Calculated properties

crystal, symmetry, case, functional, remark, highest Γ-point phonon frequency [cm-1]
K2YBiS4, #10, uniaxial strain ε = +1.5% along [100], PBEsol, without LO-TO splitting, 261